First-principles data

GGA-PBEsol run on Mg5Zn2Se3Te4 in R3m finished: formation enthalpy = -0.8 eV/atom